Computed values

compound  space group  theory  calculated E$_g$ [eV]
ZnGa$_7$Al$_7$PbAs$_{16}$  C2, monoclinic  hybrid DFT (HSE06)  1.2
RuTeS  P2$_1$3, cubic  DD-r2SCANH with spin-orbit coupling  1.0